Simulation summary

ωB97M-V//r²SCAN+rVV10 run on a-HfO2 (6.7 OH/nm²), reaction C2H3O2* + H2 → AcOH + H* at a full inhibitor layer of acetic acid (bound by AcOH + OH* → C2H3O2* + H2O; 6.7 per nm²), 1.19 nm² of surface per supercell (remark: r2SCAN+rVV10 missed its lab check on layers' densities and losses; an approximate top, which may be no true saddle; an unconfirmed saddle; one patch of a glass that a learned potential made) finished: reaction barrier from the adsorbed state = 2.21 eV, transition-state energy referenced to the reactants at infinite separation = 2.10 eV
LDA run on yttrium-doped Al0.67Sc0.33N, hexagonal BN-like polymorph with planarity enforced, 8.33% cation-site doping, +2% biaxial strain relative to the wurtzite phase's (0001) plane, one Al28Sc16Y4N48 SQS cell (remark: not checked against measurements) finished: energy relative to the wz film = 75.4 meV per formula unit
r²SCAN molecular dynamics run on adsorbate-free buckled-dimer Si(100)-p(2×2) surface, one impact of a neutral 15 eV Ar atom, perpendicular impact on a slab at 0 K, lateral offsets of 1.79 Å from an uppermost Si and 0.84 Å from Si lying 1.4 Å below the top, depth positive below the highest host atom (remark: one trajectory, not a mean) finished: projectile depth after 1.3 fs = -3.34 angstrom, projectile depth after 8.9 fs = -2.69 angstrom, projectile depth after 16.6 fs = -2.04 angstrom, projectile depth after 24.5 fs = -1.39 angstrom, projectile depth after 33 fs = -0.75 angstrom, projectile depth after 42.6 fs = -0.14 angstrom
r²SCAN ΔSCF run on 4H-SiC, C interstitial paired with O at an interstitial site, 4H polytype, charge 0, on the C site with 4 Si at 1.88 to 1.90 Å, atom: Si with 1 O at 1.66 Å and 3 C at 1.84 to 1.86 Å, 1.7 Å from the defect (remark: such values missed their lab check; the frozen core may make Si's shifts 10 to 20% too large) finished: Si 2p binding energy shift with respect to the corresponding site in the pristine bulk = 0.72 eV, Si 2p core-level shift with respect to the site-averaged pristine bulk value = 0.74 eV, initial-state Si 2p binding-energy shift with respect to the corresponding site in the pristine crystal = 0.57 eV, ΔEB(Si 2p) due to final-state effects (vs. the same site in the pristine host) = 0.15 eV
r²SCAN run on amorphous InGaZnO4 (cooled at 270 K/ps), O atom (bonded to 2 Ga and 1 Zn at 1.84 to 2.03 Å), defect-free, quenched sample 6 (remark: such values missed their lab check; a learned potential made the glass) finished: ¹⁷O QCC (C_Q) = 5.32 MHz, EFG asymmetry parameter η = 0.28
r²SCAN+rVV10 run on single Au atom on free-standing ML 1T-HfSe2 with a top-bottom Se vacancy pair at the shortest possible separation, where the atom settles on the sheet (remark: the spin state depends on the k-mesh) finished: m_Hirshfeld(Au) = 0.02 μ_B, total spin magnetic moment = 1 μ_B
r²SCAN on r²SCAN+rVV10 geometries run on dried amorphous SiO2, with strained, exposed Si and 1.4 free OH per nm², surface Si atom (bonded to 4 O, and to N of the adsorbate; 1.4 Å below the adsorbate-free surface's top heavy atom) beside intact adsorbed SiMe2(NMe2)2, coverage 0.69 per nm² (remark: one small patch, and a learned potential made the glass; the surface is metastable, as it has a lower form) finished: ground-state q_Bader(Si) = 3.20 e, q_Bader(Si) with the core hole (hole charge included) = 3.21 e
r²SCAN+rVV10 run on polar orthorhombic HfO2 (space group 29) with cation-site La at 12.5% and compensating O vacancies on 3.12% of the O sublattice, (001) growth plane, 0% biaxial strain, disorder represented by a single quasi-random Hf28La4O62 supercell finished: Z*(La), mean = 4.25 e, Z*(Hf), mean = 5.16 e, Z*(O), mean = -2.60 e
DD-PBE0 run on peroxide defect (q = +2) formed by hole self-trapping in amorphous In-Ga oxide with In:Ga = 1:1 (remark: a learned potential made the glass; not checked against measurements, and a related check on crystals missed) finished: s.d. of the (+2/0) transition energy level across sites at the valence band maximum (VBM) = 0.26 eV, standard deviation among valence-band-edge sites of the +2/0 charge-state transition level referenced to the valence band maximum = 0.20 eV
HSE06 on r²SCAN geometries run on BeTe [F-43m], inclusion of four hexagonally stacked layers on (111), both faces together (remark: not checked against measurements) finished: fault energy per unit area = 58.4 mJ/m²
rev-vdW-DF2 on r²SCAN+rVV10 geometries run on hydrogenated amorphous carbon (a-C:H) with 36% H (modelled as C96H54), reaction C=C + HF → C(F)-CH of one molecule with one C=C bond, at one 1.32 Å bond picked as typical, with the attacked C bonded to 3 C, and the double bond's other C to 3 C at angles of 116° and 126° to the bond (remark: barely checked against measurements; the glass is a bond-switching model; probably about 0.2 eV too low, to judge by coupled cluster on molecules) finished: TS energy (relative to the isolated molecule and bare glass) = 1.73 eV, activation barrier ΔE‡ referenced to the molecule's most stable precursor state at the bond = 2.22 eV
ωB97M-V//ωB97X-D3(BJ) run on gaseous CO2, name: carbon dioxide finished: ΔE for cation relaxation from the neutral equilibrium structure = -0.01 eV
PBEsol on HSE06 geometries run on AlN, B replacing Al paired with a missing Al atom, charge -2, spin 1/2, about C1 symmetry, nucleus: Al with 4 N at 1.88 to 1.90 Å, 4.65 Å from the atom with the most spin (remark: the isotropic part lacks core polarization) finished: ²⁷Al Fermi contact coupling A_iso = 4.76 MHz, axial part b of the aluminum-27 hyperfine interaction (A∥ = A_iso + 2b) = 0.84 MHz
r²SCAN+rVV10 run on hydroxylated monoclinic ZrO2(-111), with 4.5 bridging OH per nm², reaction C6H11O* + H* → C6H12O at a full inhibitor layer of 3-hexyne (bound by hexyne + H* → C6H11*; 3.0 per nm²), 1.33 nm² cell finished: dTS(H–O) of the bond formed in the reaction = 1.16 angstrom, dTS(O–H) of the bond cleaved in the reaction = 1.37 angstrom, dTS(C–Zr) of the bond cleaved in the reaction = 3.27 angstrom, dTS(O–Zr) of the bond cleaved in the reaction = 2.56 angstrom, lower limit on the imaginary-mode wavenumber at the TS = 847 1/cm, zero-point energy correction to the activation energy = -0.11 eV
r²SCAN+rVV10 with HSE06 band edges run on GaSb, Ru at an interstitial site, dopant-favourable growth limit, μ_Ru − μ_Ru(elemental) = -0.71 eV (remark: an unsure finite-size correction; a lower state may be missing; not checked against measurements) finished: ΔEf(q = +2) with the Fermi energy at the VBM = 3.55 eV, ΔEf(q = 0) with the Fermi energy at the VBM = 3.17 eV, ΔEf(q = -1) with the Fermi energy at the VBM = 4.20 eV, ΔEf(q = -2) with the Fermi energy at the VBM = 5.39 eV, formation energy ΔEf with the Fermi level at the center of the bandgap = 3.17 eV
PBE0-D3(BJ)//ωB97X-D3(BJ) run on gas-phase dissociative ionization e⁻ + Ge(hmds) → Ge⁺ + hmds + 2 e⁻, hmds: bis(trimethylsilyl)amido (remark: not checked against measurements) finished: thermodynamic threshold energy at 0 K = 11.56 eV
RPBE-D3//r²SCAN+rVV10 run on H2O2 adsorbed on chlorinated rutile TiO2(110) with 2.6 terminal and 2.6 bridging Cl per nm², coverage 0.87 per nm², reacted: split into OH (on Ti) and OH (on Cl), 1 O-O bond opened (remark: not checked against measurements; depends on the slab's thickness; other products may be lower) finished: reactive adsorption energy relative to the gas-phase molecule (negative = exothermic) = -1.82 eV
PBE0-D3(BJ)//ωB97X-D3(BJ) run on product complex of the gas-phase reaction Zr(N(CH3)2)4 + HOSiH2OSiH2OH → Zr(OSiH2OSiH2OH)(N(CH3)2)3 + HN(CH3)2, singlet; path: proton relay through the neighboring OH; second reactant: a molecular model of a pair of neighbouring silanols; surface modeled: silica (remark: not checked against measurements) finished: ΔH(298 K) relative to separated reactants = -173.1 kJ mol⁻¹
RPBE//rev-vdW-DF2 run on atomic O adsorbed on Mo(110) precovered with 1.7 C6H6 per nm², 1.75 nm² cell (remark: the same calculation in rev-vdW-DF2 missed its lab check on clean surfaces; the clean surface's cell may differ in width) finished: adsorption energy penalty vs. the clean surface (positive = weaker binding) = -0.01 eV
LAK ΔSCF on r²SCAN geometries run on amorphous multicomponent oxide with In, Ga and Zn cations in a mole ratio of 1:3:6, In atom (with a share of the trapped electrons; neighbours O at 2.13, 2.14, 2.17 and 2.52 Å; nearest metal Ga at 2.73 Å; 2.66 Å from the defect) at interstitial H (charge -1; as a hydroxyl; nearest metals Ga at 2.4 Å, Zn at 2.6 Å, In at 2.7 Å, In at 2.7 Å and Zn at 3.0 Å) (remark: not checked against measurements; a learned potential made the glass; metals trap two of the electrons, and in HSE06 such forms are almost never as stable as charge +1; without the cell's charged background, about 0.2 eV higher per unit of positive charge) finished: In 3d BE shift vs. mean In BE of the defect-free film = -0.33 eV
rev-vdW-DF2 run on Si2H6 adsorbed on the silicon-terminated (112) face of tetragonal MoSi2 already covered with 19.4 molybdenum atoms per square nanometer, slab area 1.24 × 10⁻¹⁴ cm² per cell (remark: this method missed its lab check on clean surfaces; the surface itself rearranges; the layer rearranges into a lower form than its reference; an adsorbed state may be short-lived; it may split as it lands; it binds differently on the clean surface) finished: adsorption energy penalty vs. the clean surface (positive = weaker binding) = -2.93 eV
r²SCAN ΔSCF run on zinc-blende GaAs [F-43m], vacancy of As next to a vacancy of Ga, charge -2, atom: Ga with 4 As at 2.41 to 2.48 Å, 3.9 Å from the defect (remark: such values missed their lab check, which had only other elements; one k-point can split like atoms by about 0.3 eV) finished: binding-energy shift of the Ga 2p photoemission peak from its position in the defect-free material = -0.71 eV, initial-state Ga 2p binding-energy shift with respect to the pristine crystal = -0.69 eV, final-state contribution to the Ga 2p core-level shift relative to the perfect crystal = -0.02 eV
ωB97M-V//ωB97X-D3(BJ) run on gaseous SnClI3, name: chlorotriiodotin finished: ΔE for cation relaxation from the neutral equilibrium structure = -0.63 eV, energy change of the anion on relaxation from the neutral geometry = -1.01 eV
CCSD(T)//ωB97X-D3(BJ) run on bond breaking in a free IrI molecule to give neutral Ir and I atoms (remark: not checked against measurements; includes a large, rough spin-orbit shift) finished: bond strength (BDE, 0 K) = 2.56 eV
r²SCAN run on w-AlN:Sc with Sc at 25% of cation sites, located in every other (0001) cation plane, supercell of Al36Sc12N48, σij = 0 for all components (remark: the same calculation in r2SCAN+rVV10 missed its lab check) finished: ion-clamped dielectric constant perpendicular to c = 4.82, high-frequency dielectric constant parallel to the c axis = 4.92
transition-state theory on r²SCAN+rVV10 run on Ru (0001), bare, reaction HfCpCl3 → C5H4Cl3Hf* + H* (by C-H scission; HfCpCl3 = trichloro(cyclopentadienyl)hafnium) at a full inhibitor layer of acetylacetone (enol) (bound by Hacac → C5H7O2* + ½ H2; 2.5 per nm²), cell footprint 1.57 nm², gas pressure set to 10 Pa (remark: not checked against measurements; the inhibitors move aside, over an unknown barrier; with estimated vibrations) finished: Arrhenius parameter Ea for the rate constant from the adsorbed state at 250 °C = 0.24 eV, lg(A/s⁻¹) for the forward reaction of the adsorbed reactant, T = 250 °C = 12.0, log10 k_fwd (k_fwd in s⁻¹, adsorbed reactant) at 250 °C = 9.7, log10(k_−1/s⁻¹) for the reverse step at 250 °C = 2.4, log10 of the reaction probability at 250 °C = -1.9
r²SCAN + a Boltzmann size-effect model run on LiRhIn2 [Fm-3m], (110) top surface, current in that plane and perpendicular to [1-10], single crystal with fully diffuse surfaces (remark: not checked against measurements; its bulk resistivity comes from a calculation that missed its lab check) finished: ρ(295 K) of a square wire, w = h = 5 nm = 27.8 μΩ-cm, ρ(295 K) of a square wire, w = h = 10 nm = 18.3 μΩ-cm, ρ(295 K) of a square wire, w = h = 20 nm = 13.3 μΩ-cm
r²SCAN+rVV10 run on Ir(111) surface carrying 15.7 adsorbed bromine atoms per nm², with no termination before adsorption, periodic surface cell, 0.76 nm² in area (remark: a rebuilt layer, which a real surface needn't reach; this method missed its lab check on level shifts) finished: work function Φ = 6.66 eV, change in work function from the unmodified surface = 1.01 eV
PBE0-D3(BJ) run on gaseous TaEt3 (remark: a ground state's spin is unsure) finished: dipole moment = 0.51 D, energy of the highest occupied molecular orbital = -4.23 eV, computed ΔE_HOMO-LUMO = 3.65 eV, zero-point vibrational correction = 490.7 kJ mol⁻¹, standard entropy S° at 298 K = 467 J/(mol K), strongest IR band position (harmonic) = 3038 1/cm
r²SCAN-D4//ωB97X-D3(BJ) run on gas-phase reaction Hf(MeCp)2(CH3)2 + HOSiH2OSiH2OH → Hf(OSiH2OSiH2OH)(MeCp)(CH3)2 + MeCpH, second reactant: a molecular model of a pair of neighbouring silanols; surface modeled: silica; MeCpH: 1-methylcyclopentadiene (remark: not checked against measurements; the new group bends back onto the metal, which a surface may not allow) finished: H(products) − H(reactants) at 298 K = -28.5 kJ mol⁻¹
HSE run on a-Al2O3/a-InGaZnO4 interface with a nearby oxygen vacancy, distance to interface 2 = 6.6 Å, in a-InGaZnO4, nearest neighbors 2 × Ga, 1 × In, 1 × Zn (remark: one site in one model; this method missed its lab check) finished: isotropic hyperfine coupling constant A_iso of the 115In nucleus with the most spin density, charge state +1 = 2751.6 MHz
r²SCAN run on amorphous indium gallium oxide with an atomic In:Ga ratio of 1:5, O atom (bonded to 1 In and 2 Ga at 1.85 to 2.42 Å), non-defective cell, melt-quench realization 1 (remark: such values missed their lab check; a learned potential made the glass; the sign means little, as η is near 1) finished: ¹⁷O QCC (C_Q) = -3.43 MHz, EFG asymmetry parameter η = 0.95